ordered In₀.₆Ga₀.₄As₀.₄Sb₀.₆ [I-4m2, #119], (100) slab, 8.7 Å slab by r2SCAN+rVV10 -> surface energy σ 0.60 J m⁻²
Pt3S2Se2Te2 [P3m1], N substituting for S (site 2 of 2), 1 in 8 by r2SCAN+D3(BJ) -> substitution energy E_sub 3.51 eV
In₄NAs₂Sb [R3m, #160], neutral indium monovacancy (VIn) (next to 1 As and 3 Sb), cell size N_atoms = 32 by r2SCAN+SOC -> N(E) within ~0.4 eV of EF 0.245 states/eV per atom
BaPbFeNbO6 [F-43m] by HSE06 -> enthalpy of formation -2.32 eV/atom
Y4Co3Ga [Pmm2] by AM05 (remark: doubtful: it includes the strain energy of another functional's geometry) -> enthalpy of formation -0.26 eV/atom
Ru₄Ni [Immm, #71], (001) slab, 13.1 Å slab by HISS -> N(E) within ~0.2 eV of EF 0.650 states/eV per atom
ZrS2I2 [P-1] by HSE06+D3(BJ) -> computed largest eigenvalue gap in the neighborhood of the Fermi level 2.073 eV, computed energy separation between the highest filled and lowest empty states 2.073 eV
HfWSi [Pnma], Au substituting for Hf, 1 in 8 by PBEsol -> substitution energy E_sub 2.90 eV
Sn [P43212] by HSE06 -> median energy of optical transitions 2.069 eV
ordered Ge₀.₅Si₆.₅C [Cm, #8], neutral silicon monovacancy (VSi) (site 4 of 10), cell size N_atoms = 32 by PBEsol (remark: doubtful: a label or description may not fit the structure that was computed) -> N(E) within ~0.4 eV of EF 0.170 states/eV per atom
A-type Y₂O₃, (10-11) slab, 16.6 Å slab by HSE06 -> mean distance to the closest neighbouring atom 2.186 Å, film thickness t from the outermost nuclear positions 15.52 Å, shortest interatomic distance 2.021 Å
ordered Sn₀.₅Ge₀.₂₅Si₀.₂₅ [Pm, #6], (010) slab, 6.4 Å thick hydrogen-passivated film by PBEsol -> E_vac − E_CBM 3.27 eV
TaWMo₂S₈ [Pm, #6], neutral molybdenum monovacancy (VMo) (site 1 of 2), 24-atom host supercell, chemical potentials taken from the elemental phases by SOGGA11 (remark: doubtful: it includes the strain energy of another functional's geometry) -> energy of formation 6.76 eV
KAlSiO4 [I-4], neutral Al vacancy, 28-atom cell by TASK -> computed largest eigenvalue gap in the neighborhood of the Fermi level 6.970 eV, computed energy separation between the highest filled and lowest empty states 0.195 eV
CaLa₂Ru [C2/m, #12], (100) slab, 18.8 Å slab by rev-vdW-DF2 -> vacuum work function 2.74 eV
RuRh₂ [P-3m1, #164], (11-20) slab, 4.0 Å slab by PBEsol -> vacuum work function 4.54 eV